Computed values

Within hybrid DFT (HSE06), Sn2Hg3Se2Te3 (Imm2) is found to have a calculated bandgap energy of 0.00 eV.
Au4Ag2Li3 (C2/m) was studied in WC, where its calculated bandgap energy equals 0.00 eV.
MgAg2GeTe4 (I-42m) was studied in PBEsol+D3, where its calculated bandgap energy equals 0.00 eV.
Within vdW-DF-C09, KAu3S2 (R-3m) is found to have a calculated bandgap energy of 0.00 eV.
Ba2LaNbO6 (C2/m) ([010] axis strained by +3%, remaining dimensions unchanged) was studied in hybrid DFT (HSE06), where its calculated bandgap energy equals 4.55 eV.
AuVS2 (R-3m) was studied in WC, where its calculated bandgap energy equals 0.00 eV.
Zr4CN (Cmmm) was studied in LAK, where its calculated bandgap energy equals 0.00 eV.
Within B3PW91, Hg3S2Se (P6_3mc) (at 2 GPa) is found to have a calculated bandgap energy of 0.29 eV.